Q: What does PBE+D3(BJ) give for InGaSeTe in R3m (+3% biaxial strain in the (0001) plane)?
A: The average volume per atom is 30.7 Å3/atom.

Task: estimate the EAM (force field) result for Fe2PtPd3Ni2 in Amm2.
Answer: average volume per atom 13.1 Å3/atom

Q: What does PET-OMat-S+D3(BJ) (machine-learned potential) give for Al2Sc2GaYN6 in C2, no. 5 (at 4 GPa)?
A: The average volume per atom is 10.4 Å3/atom.

Q: What does PBE+D3(BJ) give for WSSe in R3m, no. 160?
A: The average volume per atom is 18.5 Å3/atom.